DFT results

We ran PBEsol on Na2ScTiO4 [P2/m, #10] (under biaxial strain of +0.8% in the (001) plane) and found that its net spin moment is 0.1 Bohr magnetons per atom.
We ran PBEsol on NdNiAl2 [Cmcm, #63] (uniaxial [001] strain of -1%) (remark: doubtful: the run may have ended in a false, metastable or unconverged electronic or spin state) and found that its net spin moment is 0.9 Bohr magnetons per atom.
We ran r2SCAN on Co3AuNi4 [Cm] and found that its net spin moment is 1.1 Bohr magnetons per atom.
We ran r²SCAN+D3(BJ) on V2ReS4Se2 [P3m1, #156] (with the lattice vectors of Ta2ReS4Se2) and found that its net spin moment is 0.3 Bohr magnetons per atom.
When FeIr8 [I4/mmm, #139] (under biaxial strain of +2% in the (001) plane) is calculated with HSE06, the net spin moment is 0.2 Bohr magnetons per atom.
When Mn2Se3 [R-3, #148] is calculated with r2SCAN, the net spin moment is 0.0 Bohr magnetons per atom.
We ran SOGGA11 on Co4Ni5Pt [Amm2, #38] and found that its net spin moment is 1.0 Bohr magnetons per atom.
When Mn4FeRu3Ni4Al4 [P-43m] (on the lattice of Mn4FeRu3Ni4Ga4) is calculated with PBEsol, the net spin moment is 1.0 Bohr magnetons per atom.